## TlI [Fm-3m]
DFT-PBE results
theoretical density: 6.091 g/cm³
mean nearest-neighbour distance: 3.561 angstrom
lattice parameter along the a axis: 7.122 angstrom
mean bond length between the I site and its 6 nearest neighbours: 3.561 angstrom
experiment: TlI (phase not stated): density 7.1 g/cm³ (one of two forms listed, form not named)

## cadmium telluride (CdTe) [P63/mmc]
DFT-PBEsol results
theoretical density: 7.274 g/cm³
mean nearest-neighbour distance: 3.014 angstrom
lattice parameter along the a axis: 4.246 angstrom
lattice constant c: 7.018 angstrom
mean bond length between the Cd site and its 8 nearest neighbours: 3.138 angstrom
experiment: CdTe (cubic, F-43m): density 5.86 g/cm³